vdW-DF3-opt2 predicts that Zn at the Ga position in Ga₂IrBa (No. 194) (on 1 of 16 sublattice sites) has a density of states N(E) averaged over approximately EF ± 0.4 eV of 0.723 states/eV per atom.
MS-PBEl predicts that Zn₂Hg₃Mg₂SbTe₆ (No. 1) (far configuration) (remark: doubtful: the cells may differ in a second way, such as a distortion that only some of them made, so their differences needn't come from the stated change) has a calculated maximum gap around the Fermi energy of 0.487 eV.
PET-OMAD-S (machine-learned potential) gives Bi₂Ti₆N (No. 164) a mean atomic volume of 16 Å³ per atom.
AM05 predicts that a neutral In vacancy (next to 2 Co and 8 In) in CoIn8 (P31m) (27-atom cell, In-rich) (remark: doubtful: it includes the strain energy of another functional's geometry) has a defect formation energy of 1.0 eV.